{"formula": "monoclinic AlInO3", "sg": "No. 8", "case": "+2% equibiaxial strain in (010)", "xc": "r²SCAN+rVV10", "calculated direct gap Eg,dir [eV]": 2.309}